Task: estimate the PBEsol ΔSCF on HSE06 geometries result for an N atom (bonded to 3 Si at 1.72 to 1.91 Å; 1.9 Å from the defect's centre; 5.0 Å into the amorphous Si3N4 from the interface) at a Si dangling bond (backed by three N) (charge -1; 6.9 Å into the amorphous Si3N4 from the interface) in a stack of SiO$_{2}$ over Si$_{3}$N$_{4}$ (remark: atoms' shifts narrowly missed their lab check; one small model of the interface).
Answer: N 1s core-level shift relative to the same atom in the defect-free structure -1.32 eV, initial-state part of the defect-induced N 1s BE shift (same atom, with vs. without the defect) -1.06 eV and final-state (screening) contribution to the N 1s binding energy shift relative to the same atom in the defect-free structure -0.26 eV